Computed values

According to RPBE//rev-vdW-DF2, the reaction 2 Zn(C2H5)2(g) + MoO2F2(g) → Mo(s) + 2 Zn(C2H5)F(g) + C2H4(g) + 2 CO(g) + 3 H2(g) (remark: this method missed its lab check, putting depositions too far uphill) has a reaction energy from total electronic energies of 4.36 eV, a Gibbs free energy change at 200 °C for gaseous reactants and products each at 1 bar of 0.51 eV, a Gibbs free energy change at 300 °C for gaseous reactants and products each at 1 bar of -0.14 eV and a Gibbs free energy change at 400 °C for gaseous reactants and products each at 1 bar of -0.80 eV.